Q: What does dielectric-dependent PBE0 give for amorphous Hf0.9Si0.1O2 on Si (remark: a learned potential made the glass; this method failed its lab check)?
A: The calculated insulator band gap is 6.479 eV.

Q: What does dielectric-dependent PBE0 give for the GaN–Mg<sub>0.5</sub>Zr<sub>0.5</sub>O<sub>0.91</sub>N<sub>0.39</sub> interface (remark: a learned potential made the glass)?
A: The calculated insulator band gap is 4.260 eV.

Task: estimate the dielectric-dependent PBE0 result for the GaN–Si<sub>0.9</sub>B<sub>0.1</sub>O<sub>1.42</sub>N<sub>0.35</sub> interface (remark: a learned potential made the glass).
Answer: calculated insulator band gap 7.798 eV

Task: estimate the dielectric-dependent PBE0 result for the Si<sub>3</sub>Ge–Ga<sub>0.6</sub>Zr<sub>0.4</sub>O<sub>1.7</sub> interface (remark: a learned potential made the glass; this method failed its lab check).
Answer: calculated insulator band gap 5.289 eV